Simulation summary

amorphous ternary oxide containing gallium and zinc in a mole ratio of 1 to 5, O atom (neighbours Ga at 1.83 Å (which has 4 O), Zn at 1.91 Å (4 O), Zn at 1.94 Å (4 O)), defect-free, quenched sample 5, 1 eV broadening, energy scale calibrated to ZnO's measured peak / r2SCAN with half a core hole (remark: not checked against measurements; a learned potential made the glass) / O K-edge absorption cross section at the 1st of 3 peaks: 0.77 Mb / maximum cross-section σ$_{max}$ of O K-edge absorption peak 2 of 3: 1.14 Mb / photoabsorption cross-section σ at the 3rd of 3 O K-edge peaks: 0.65 Mb
gaseous SiF4(thf), name: tetrafluoro(tetrahydrofuran)silicon / G0W0@ωB97X-D3(BJ)//ωB97X-D3(BJ) (remark: not checked against measurements) / negative of the energy of occupied level 23 relative to vacuum, counted from the highest, degenerate levels grouped: 37.3 eV / negative of the energy of occupied level 24 relative to vacuum, counted from the highest, degenerate levels grouped: 38.3 eV
W(110) with 10.6 F atoms per nm² coadsorbed with a pre-existing (2×1) half monolayer of O in three-fold hollow sites, removal of one surface atom as WO2F2(g), 1.13 nm² cell / rev-vdW-DF2//r2SCAN+rVV10 (remark: not checked against measurements; a rebuilt layer, which a real surface needn't reach; an upper bound) / removal energy at the easiest site found, with any ligands taken from the surface: 3.16 eV
Gd-doped antipolar orthorhombic Pbca Hf$_{0.5}$Zr$_{0.5}$O$_2$ with 12.5% Gd on the cation sites and 3.12% charge-compensating O vacancies on the O sites, clamped to the polar phase's (001) plane at -2% biaxial strain, in its own lowest orientation, one quasi-random Hf14Zr14Gd4O62 cell / GGA-PBEsol (remark: not checked against measurements) / ΔE relative to the polar Pca2_1 film: -28.9 meV per formula unit